Simulation summary

When substitutional Si in Rh [Fm-3m] is calculated with GGA-PBEsol (remark: this method missed its lab check), the change in formation energy at a hydrostatic volume change of -1.5% is -43 meV, the change in formation energy at a hydrostatic volume change of +1.5% is 39 meV, the change in formation energy at -2% biaxial strain in the (111) plane is -115 meV, the change in formation energy at +2% biaxial strain in the (111) plane is 44 meV, the change in formation energy at -1% strain under uniaxial stress along [100] is -16 meV and the change in formation energy at +1% strain under uniaxial stress along [100] is 5 meV.
When a nitrogen–gallium divacancy in alpha-GaN (charge +2, spin 1, about Cs symmetry, nucleus: N with 3 Ga at 1.87 to 1.89 Å, 3.39 Å from the atom with the most spin) is calculated with HSE, the net p spin on the atom (in its PAW sphere) is 0.103 electrons.
When the reaction Co(Me-amd)2(g) → Co(s) + 2 CH3CN(g) + 2 HCN(g) + H2(g) + 2 CH4(g) (Me-amd: N,N'-dimethylacetamidinate) is calculated with ωB97M-V with measured sublimation enthalpies (remark: this method missed its lab check), the reaction enthalpy at 298 K is 1.46 eV.
We ran r²SCAN on an O atom (bonded to 2 In and 1 Zn; 3.41 Å from the defect) at interstitial H (charge -1; as H on metal; nearest metals Zn at 1.6 Å, In at 2.3 Å, In at 2.5 Å, Zn at 2.8 Å and In at 3.1 Å) in amorphous oxide of In and Zn in the atomic ratio 1:2 (remark: not checked against measurements; a learned potential made the glass; the structure isn't a minimum in HSE06; usually not the lowest form at this charge; includes a lasting rearrangement of the glass; without the cell's charged background, about 0.2 eV higher per unit of positive charge; with the core hole its sign may differ) and found that its initial-state O 1s binding-energy shift (relative to its element's mean in the defect-free film) is -0.31 eV and its initial-state O 1s binding-energy shift (relative to the same atom without the defect) is 0.14 eV.
When the gas-phase dissociative electron attachment e⁻ + TeMe(NHMe) → Te(NHMe) + CH3⁻ is calculated with ωB97M-V//ωB97X-D3(BJ) (remark: not checked against measurements), the thermochemical threshold energy at 0 K is 2.07 eV.
We ran PBE0-D3(BJ)//ωB97X-D3(BJ) on gaseous ReF2⁺ (quintet, cation of: rhenium difluoride) and found that its electronic energy of the triplet relative to the quintet is 0.72 eV.
We ran scalar-relativistic MP2 on an isolated neutral N–Ca atom pair (lowest electronic state found, relative to the separate atoms) (remark: not checked against measurements) and found that its interaction energy (0.35 Å apart) is 922.4 eV, its interaction energy (0.4 Å apart) is 669.3 eV, its interaction energy (0.45 Å apart) is 502.4 eV, its interaction energy (0.6 Å apart) is 220.8 eV, its interaction energy (0.7 Å apart) is 124.1 eV and its interaction energy (0.8 Å apart) is 70.24 eV.
We ran transition-state theory on rev-vdW-DF2//r²SCAN+rVV10 on the reaction [C2H3O2]* + Ru(dmbd)(CO)3 → [C2H3O2]Ru(dmbd)(CO)2* + CO (Ru(dmbd)(CO)3 = tricarbonyl(2,3-dimethylbutadiene)ruthenium) at a full inhibitor layer of acetic acid (bound by AcOH + NH2* → C2H3O2* + NH3; 4.3 per nm²) on a-Si<sub>3</sub>N<sub>4</sub> slab terminated by NH<sub>2</sub> (4.3 nm⁻²) and NH (4.3 nm⁻²) (1.16 nm² cell, gas at 10 Pa) (remark: not checked against measurements; a spectator ligand has slipped on or left its metal; from a constrained structure, not a true saddle; its edge-sharing tetrahedra may be unusually reactive; one patch of a glass that a learned potential made; the slab has a lower form; the true top may be higher; with estimated vibrations) and found that its log10 of the net rate per site in s⁻¹, ignoring competing reactions (150 °C) is -21.5, its log10 of the net rate per site in s⁻¹, ignoring competing reactions (250 °C) is -18.1 and its log10 of the net rate per site in s⁻¹, ignoring competing reactions (350 °C) is -15.7.
We ran GGA-PBEsol on SrTiO<sub>3</sub> perovskite (2 N_O + 1 O vacancy per 4 f.u.) (lowest arrangement found, stress-free, space group P1, pseudocubic axes a ≤ b ≤ c, single domain at 0 K and fixed strain) (remark: the same calculation in r2SCAN+rVV10 missed its lab check; the cell is polar, so this may be a frozen ferroelectric's response; omits the quantum motion that keeps real SrTiO3 non-polar) and found that its permittivity between fields of ±1 MV/cm (along c) is 91.4, its polarization induced by 1 MV/cm (along c, in the stiffer sense) is 5.55 μC/cm², its energy density stored at 1 MV/cm (along c, in the stiffer sense) is 2.54 J/cm³, its polarization induced by 1 MV/cm (along c, in the softer sense) is 10.45 μC/cm² and its energy density stored at 1 MV/cm (along c, in the softer sense) is 5.46 J/cm³.
When the sublimation Zn2(C8H18NO)2(Et)2(s) → Zn2(C8H18NO)2(Et)2(g) (C8H18NO has SMILES CC(CC(C)(C)[O-])N(C)C) (molecular crystal, space group P-1, 1 formula unit per primitive cell) is calculated with rev-vdW-DF2 (remark: this method missed its lab check on differences between like compounds), the change in zero-point energy on sublimation is -3.0 kJ/mol.
When substitutional Zn in fcc Au is calculated with GGA-PBEsol (remark: this method missed its lab check), the isotropic principal value of the elastic dipole (positive if it expands the crystal) is -3.0 eV.
When the reaction Ru(tmm)(CO)3 → Ru(tmm)(CO)2* + CO (Ru(tmm)(CO)3 = tricarbonyl(trimethylenemethane)ruthenium) at a full inhibitor layer of bis(dimethylamino)dimethylsilane (bound by SiMe2(NMe2)2 + H* → SiC4H12N* + C2H7N; 3.1 per nm²), less one molecule per cell, on amorphous Ta<sub>2</sub>O<sub>5</sub> with 4.7 OH per 100 Å² of surface (1.27 nm² cell, gas at 10 Pa) is calculated with transition-state theory on HSE06-D3(BJ)//r²SCAN+rVV10 (remark: not checked against measurements; one patch of a glass that a learned potential made; other bonds change too; the slab has a lower form; with estimated vibrations), the log10 of the rate constant of the reaction from the adsorbed state in s⁻¹ (250 °C) is -5.1.
When Pd<sub>2</sub>Si [P-62m] (0.2 at.% excess Pd) is calculated with RPBE + dilute-defect thermodynamics (remark: the same calculation in r2SCAN missed its lab check on diffusion in compounds; a lower path may exist; may not be converged with the cell's size; the crystal distorts easily, so it may depend on the cell), the effective activation energy at 300 °C of diffusion by the Pd antisite-vacancy pair, formation plus migration (in the basal plane) is 1.93 eV.
When a surface Ir atom (bonded to 9 Ir, and to F of the adsorbate; 1.3 Å below the adsorbate-free surface's top heavy atom) beside intact adsorbed hexafluorobutadiene on Ir(111) with a quarter monolayer of O adsorbed at fcc hollows in a (2×2) pattern (coverage 0.98 per nm²) is calculated with PBEsol ΔSCF on r²SCAN+rVV10 geometries (remark: its lab check passed, but had no case like this; at best metastable, as a reacted form is lower; a bond of the surface opens), the core-level Ir 4f7/2 binding energy (from the Fermi level, calibrated to one measured line) is 60.58 eV and the core-level Ir 4f7/2 binding-energy shift (relative to the substrate's own line) is -0.23 eV.
We ran r²SCAN with semicore states on an O atom (bonded to 2 In and 2 Zn at 1.98 to 2.29 Å) in amorphous InGaZnO<sub>4</sub> generated with a cooling rate of 3 K/ps (defect-free, quenched sample 8) (remark: such values missed their lab check; a learned potential made the glass) and found that its quadrupole coupling C_Q of ¹⁷O is 1.70 MHz.
We ran PBEsol on rescaled r²SCAN geometries on a free-standing 1.02 nm thick (100) film of RuSi [Pm-3m] (7 atomic layers, both faces Si-terminated, 300 K, current along [011]) (remark: not checked against measurements; functionals differ widely on its moments) and found that its ballistic conductance per width (Fermi level shifted by -0.2 eV) is 8.87 G₀/nm, its ballistic conductance per width (Fermi level shifted by -0.1 eV) is 10.3 G₀/nm, its ballistic conductance per width (Fermi level shifted by +0.1 eV) is 10.5 G₀/nm and its ballistic conductance per width (Fermi level shifted by +0.2 eV) is 10.4 G₀/nm.
When a Zn atom (bonded to 5 O; to 4 O without the defect; 2.65 Å from the defect) at interstitial H (charge -1; as a hydroxyl; nearest metals Zn at 2.5 Å, Zn at 2.6 Å, In at 2.7 Å, In at 2.8 Å and Zn at 2.9 Å) in amorphous In-Ga-Zn-O (In:Ga:Zn = 1:1:4) is calculated with HSE06 on r²SCAN geometries (remark: such values missed their lab check; a learned potential made the glass; it may ionize in a larger cell; metals trap two of the electrons, and in HSE06 such forms are almost never as stable as charge +1), the quadrupole coupling C_Q of ⁶⁷Zn is -22.8 MHz.
We ran optB88-vdW//r²SCAN+rVV10 on WCl5 adsorbed on a full inhibitor layer of bis(dimethylamino)dimethylsilane (bound by SiMe2(NMe2)2 + H* → SiC4H12N* + C2H7N; 2.1 per nm²) on amorphous SiO<sub>2</sub> with 4.1 OH per 100 Å² of surface (1.45 nm² cell) (remark: not checked against measurements; one patch of a glass that a learned potential made; the slab has a lower form) and found that its molecular adsorption energy (negative if bound) is -1.13 eV.
We ran r²SCAN on an In atom (bonded to 5 O; to 6 O without the defect; 2.22 Å from the defect) at an O vacancy (charge +2; the missing O was bonded to 2 In and 1 Zn; nearest metals In at 1.9 Å, Zn at 2.0 Å, In at 2.2 Å, In at 3.0 Å and In at 3.2 Å) in amorphous oxide of In and Zn in the atomic ratio 5:1 (remark: such values missed their lab check, which had only other elements; a learned potential made the glass; the structure isn't a minimum in HSE06) and found that its quadrupole coupling C_Q of ¹¹⁵In is -307 MHz and its field-gradient asymmetry η is 0.75.
We ran binary-encounter-Bethe (BEB) theory on Hartree-Fock orbitals with an ωB97M-V threshold on gaseous SiEt2 (name: diethylsilicon) (remark: not checked against measurements) and found that its electron-impact ionization rate coefficient (Maxwellian electrons, kT = 2 eV) is 7.8e-16 m³/s, its electron-impact ionization rate coefficient (Maxwellian electrons, kT = 3 eV) is 4.6e-15 m³/s, its electron-impact ionization rate coefficient (Maxwellian electrons, kT = 5 eV) is 2.5e-14 m³/s and its electron-impact ionization rate coefficient (Maxwellian electrons, kT = 10 eV) is 1.1e-13 m³/s.
When the reaction CNH2* → NH2* + C* on Si-terminated TiSi(210) (axes b < c < a) is calculated with harmonic transition-state theory on rev-vdW-DF2 (remark: this method missed its lab check on barriers), the log10 of the forward rate constant in s⁻¹ (200 °C) is -4.0, the log10 of the forward rate constant in s⁻¹ (300 °C) is -0.9 and the log10 of the forward rate constant in s⁻¹ (400 °C) is 1.3.
We ran HSE on polar orthorhombic (Pca2_1) ZrO<sub>2</sub>, Y on 3.12% of cation sites, Ga on 3.12% of cation sites, compensating O vacancies on 1.56% of O sites (stress-free, one quasi-random Zr30YGaO63 cell, single domain, axis 1 the long one and 3 along the polarization as counted from fluorite) (remark: not checked against measurements) and found that its piezoelectric constant e33 is -1.06 C/m², its piezoelectric constant e31 is -1.56 C/m², its piezoelectric constant e32 is -1.53 C/m², its piezoelectric constant e15 is -0.20 C/m² and its piezoelectric constant e24 is 0.70 C/m².
When a C dopant on an Al site in zinc-blende AlAs [F-43m] is calculated with HSE (remark: this method missed its lab check), the highest stable charge is 1 e and the lowest stable charge is -1 e.
When a free-standing (011) slab of monoclinic (P21/c) HfO<sub>2</sub> with 8 cation layers (with 5 H2O taken up on each face per 37 Å² cell) is calculated with one-shot HSE06 on r²SCAN+rVV10 orbitals and geometries (remark: not checked against measurements), the energy relative to the bulk monoclinic (P21/c) phase and free H2O at 0 K is -178.3 meV per cation.